{"formula": "Be3ZnTe3S", "sg": "Ima2", "xc": "DFT-r2SCAN", "average electron effective mass [mₑ]": 0.28}
{"formula": "ZnGeO3", "sg": "P21/m", "xc": "optB88-vdW", "average electron effective mass [mₑ]": 0.30}
{"formula": "CFN", "sg": "Pmmn", "case": "at 1.5 GPa", "xc": "rVV10", "average electron effective mass [mₑ]": 0.67}
{"formula": "In3Al2Ga2Sb2As5", "sg": "Cm", "xc": "DFT-r2SCAN", "average electron effective mass [mₑ]": 0.04}
{"formula": "TiSn3S7Se", "sg": "R3m", "case": "under uniaxial strain of -1% in the [0001] direction", "xc": "WC", "average electron effective mass [mₑ]": 0.66}
{"formula": "Pb2Hg2SSe3", "sg": "P3m1", "xc": "GLLB-SC", "average electron effective mass [mₑ]": 0.24}
{"formula": "MgB2GeO6", "sg": "R-3", "case": "sheared by +3% between the [1-100] and [0001] axes", "xc": "DFT-r2SCAN", "average electron effective mass [mₑ]": 1.05}
{"formula": "Sr2NF", "sg": "Fd-3m", "xc": "DFT-HSE06", "average electron effective mass [mₑ]": 0.37}
{"formula": "Cs3H2F", "sg": "Cmcm", "xc": "DFT-r2SCAN", "average electron effective mass [mₑ]": 0.65}
{"formula": "In2GaSe2S", "sg": "P3m1", "xc": "HSE06+D3(BJ)", "average electron effective mass [mₑ]": 0.15}
{"formula": "SrMoTeO6", "sg": "P312", "xc": "DFT-r2SCAN", "average electron effective mass [mₑ]": 2.11}
{"formula": "MgWN2", "sg": "P63/mmc", "xc": "DFT-PBEsol", "remark": "doubtful", "average electron effective mass [mₑ]": 0.46}